First-principles data

| formula | case | functional | remark | result |
|---|---|---|---|---|
| clean (010) face of orthorhombic NiSi (Pnma, shortest axis b) | F atom (bonded to Mo, and to Si of the surface; one of 2 alike) of intact adsorbed MoF6, coverage 0.89 per nm² | r²SCAN+rVV10 | the thin slab distorts; the surface is metastable, as it has a lower form; partly dissociated, with a bond stretched by over 18%; at best metastable, as a reacted form is lower | bond length F-Mo 2.24 Å; bond length F-Si (to the surface) 1.67 Å; height above the adsorbate-free surface's top heavy atom 1.6 Å |
| clean Cu(111) surface | F atom (bonded to Mo, and to Cu of the surface; one of 3 alike) of intact adsorbed MoF6, coverage 1.14 per nm² | r²SCAN+rVV10 | - | bond length F-Mo 1.96 Å; bond length F-Cu (to the surface) 2.07 Å; height above the adsorbate-free surface's top heavy atom 2.1 Å |
| hydroxylated monoclinic HfO2(-111), with 2.3 terminal OH and 2.3 bridging OH per nm² | F atom (in F4HMoO; bonded to Mo; one of 2 alike) of the adsorbed product of the step O-MoF5* + H2O → O-MoF4(OH)* + HF (earlier: MoF6 binds at O-H and loses F as HF), coverage 0.76 per nm² | r²SCAN+rVV10 | the product may have lower forms | bond length F-Mo 1.88 Å; height above the adsorbate-free surface's top heavy atom 2.4 Å |
| clean C54-TiSi2(001) slab | F atom (bonded to Mo, and to Ti of the surface; one of 3 alike) of intact adsorbed MoF6, coverage 0.64 per nm² | r²SCAN+rVV10 | the thin slab distorts; the surface is metastable, as it has a lower form; partly dissociated, with a bond stretched by over 18%; at best metastable, as a reacted form is lower; a bond of the surface opens | bond length F-Mo 2.10 Å; bond length F-Ti (to the surface) 2.10 Å; height above the adsorbate-free surface's top heavy atom 1.6 Å |